[HSE06] RbAlSe2O8 [P-3m1]: calculated Eg = 5.08 eV
[GW (G₀W₀@r2SCAN)] trigonal GaBN2 [P3m1], -2% biaxial strain in the (0001) plane: calculated Eg = 4.78 eV
[HSE06] trigonal LiMnIrO6 [P-31c] (remark: doubtful): calculated Eg = 0.00 eV
[GLLB-SC] C10H14O4Pt [P-1], at 1.5 GPa: calculated Eg = 3.87 eV
[HSE06] orthorhombic Cs2SeS2 [Cmc21], -3% uniaxial strain along [001], other dimensions held: calculated Eg = 2.23 eV
[mTASK] monoclinic PtZrSe3Te [Pm], -1.5% uniaxial strain along [001]: calculated Eg = 0.19 eV
[rVV10] triclinic CH7Ga3O [P-1]: calculated Eg = 2.62 eV
[HSE06] trigonal Sr3RuFe2S9 [P-3m1] (remark: doubtful): calculated Eg = 0.00 eV
[GW (G₀W₀@HSE06)] orthorhombic SnBrI [Pnma], +0.5% biaxial strain in the (001) plane: calculated Eg = 3.61 eV
[WC] monoclinic Mg3Nb2O8 [C2/m], -3% uniaxial strain along [100]: calculated Eg = 4.36 eV
[vdW-DF2] La4InTe2S [I4/mmm]: calculated Eg = 0.00 eV
[HSE06] BaLa2MnS5 [I4/mcm], spins alternating (101) planes: calculated Eg = 2.27 eV
[HSE06] trigonal Zn2Al3 [P-3m1]: calculated Eg = 0.00 eV
[HSE12s] tetragonal Mg3Cd2ZnTe6 [P-4m2], +1.5% uniaxial strain along [001]: calculated Eg = 2.37 eV
[GW (G₀W₀@r2SCAN)] Ag2ZnGa2S5 [Cm], on the lattice of Ag2ZnIn2S5: calculated Eg = 1.40 eV
[HSE06] kyanite (Al2SiO5) [P-1], +1.5% uniaxial strain along [010]: calculated Eg = 7.64 eV; vs measured: unstrained Al2SiO5 (kyanite, P-1): band gap 9.4 eV (300 K, normal-incidence specular reflectance)
[LDA] tetragonal Li10SiP2Se12 [P42mc], +1% uniaxial strain along [100], other dimensions held: calculated Eg = 1.59 eV
[rev-vdW-DF2] monoclinic BaTa2Se2S4 [Cm], at 1 GPa: calculated Eg = 0.99 eV
[r2SCAN] Sr4Hg3Ga [Pmm2]: calculated Eg = 0.00 eV
[HISS] YLu2Sc3Pd6 [Immm], +0.5% uniaxial strain along [001]: calculated Eg = 0.00 eV
[r2SCAN] CoPb [C2/m]: calculated Eg = 0.00 eV
[r2SCAN] cubic Li9NSe3 [Pm-3m]: calculated Eg = 2.74 eV
[HSE12s] rhombohedral CoIn2TiO6 [R3]: calculated Eg = 3.59 eV
[HISS] tetragonal MgCdTe2 [P4/mmm]: calculated Eg = 0.00 eV
[GLLB-SC] monoclinic Cd5SSeTe3 [Cm]: calculated Eg = 0.97 eV
[optPBE-vdW] hexagonal Fe2Pt7 [P-62m]: calculated Eg = 0.00 eV
[GW (G₀W₀@PBE)] monoclinic Mg2CdHg3O6 [C2/m]: calculated Eg = 2.81 eV
[HSEsol] Ca2GeSe4 [Cmmm]: calculated Eg = 0.35 eV
[MS2] trigonal MoWZr2S8 [P3m1]: calculated Eg = 0.00 eV
[r2SCAN] spinel cadmium indate, at 12 GPa: calculated Eg = 1.83 eV
[LAK] Zr6FeGaSn [P-6], -1% biaxial strain in the (0001) plane: calculated Eg = 0.00 eV
[HSE06] orthorhombic Cd2ZnSSe2 [Cmc21], -2.4% uniaxial strain along [100]: calculated Eg = 1.92 eV